Calculated properties

Heusler MnIr$_2$Ga, point defect $\mathrm{Fe_{Mn}}$, on 1 of 8 sublattice sites / BEEF-vdW / density of states N(E) averaged over approximately E$_F$ ± 0.4 eV 0.528 states/eV per atom / DOS spin polarization near E$_F$ 77.95 % / net μ$_{spin}$ per cell 33.23 μ_B / largest single-site spin moment (m$_{max}$) 3.467 μ_B
elpasolite Rb$_2$NaNiF$_6$, point defect $\mathrm{Pt_{Ni}}$, on 1 of 4 sublattice sites / r2SCAN meta-GGA (remark: doubtful: two programs disagree under PBEsol) / density of states N(E) averaged over approximately E$_F$ ± 0.4 eV 0.145 states/eV per atom / DOS spin polarization near E$_F$ -77.00 % / net μ$_{spin}$ per cell 8 μ_B / largest single-site spin moment (m$_{max}$) 2.095 μ_B
Nb$_3$Mo$_3$Si$_2$ [R32, #155] / DFT-LDA / density of states N(E) averaged over approximately E$_F$ ± 0.4 eV 0.462 states/eV per atom
SrTiPt$_2$Al [I$\bar{4}$m2, #119], point defect $\mathrm{Hg_{Al}}$, on 1 of 5 sublattice sites / DFT (PBEsol) / density of states N(E) averaged over approximately E$_F$ ± 0.4 eV 0.889 states/eV per atom
MgAg$_3$Ga$_3$ [R$\bar{3}$, #148] / DFT (PBEsol) / density of states N(E) averaged over approximately E$_F$ ± 0.4 eV 0.240 states/eV per atom
Sr$_4$SbP$_2$ [I$\bar{4}$2d, #122], point defect $\mathrm{Ge_{Sb}}$, on 1 of 4 sublattice sites / MS1 / density of states N(E) averaged over approximately E$_F$ ± 0.4 eV 0.675 states/eV per atom
NaAuGe [Imm2, #44], point defect $\mathrm{V_{Au}}^{0}$, 24-atom simulation cell / HSE06 hybrid DFT / density of states N(E) averaged over approximately E$_F$ ± 0.4 eV 0.236 states/eV per atom
Co$_{21}$Ga$_2$B$_6$ [Fm$\bar{3}$m, #225], point defect $\mathrm{Ni_{Co}}$ (next to 2 B), on 1 of 21 sublattice sites / HSE06 hybrid DFT (remark: doubtful: the cells may be in different spin or electronic states, so their differences needn't come from the stated change) / density of states N(E) averaged over approximately E$_F$ ± 0.4 eV 0.211 states/eV per atom / DOS spin polarization near E$_F$ -19.95 % / net μ$_{spin}$ per cell 34.12 μ_B / largest single-site spin moment (m$_{max}$) 2.185 μ_B
Fe5Pt4Ni4 [P-1], Ga substituting for Fe (next to 4 Fe, 3 Ni and 5 Pt), 1 in 10 / HSE06 hybrid DFT / density of states N(E) averaged over approximately E$_F$ ± 0.4 eV 0.322 states/eV per atom / DOS spin polarization near E$_F$ -26.81 % / net μ$_{spin}$ per cell 38.56 μ_B / largest single-site spin moment (m$_{max}$) 3.450 μ_B
Fe$_2$IrCo$_2$NiGa$_2$ [P$\bar{4}$m2, #115] / DFT (PBEsol) / density of states N(E) averaged over approximately E$_F$ ± 0.4 eV 0.692 states/eV per atom / DOS spin polarization near E$_F$ -44.48 % / largest single-site spin moment (m$_{max}$) 2.808 μ_B
LaRuIn$_5$ [P4/mmm, #123] / r2SCAN meta-GGA / density of states N(E) averaged over approximately E$_F$ ± 0.4 eV 0.410 states/eV per atom
LaPtGe$_3$ [I4mm, #107], point defect $\mathrm{Hf_{La}}$, on 1 of 5 sublattice sites / DFT (PBEsol) / density of states N(E) averaged over approximately E$_F$ ± 0.4 eV 0.329 states/eV per atom